hexagonal YScCTe [P63mc, hexagonal] / PET-OMAD-S (machine-learned potential) (remark: without LO-TO splitting) / top optical phonon: 458 cm⁻¹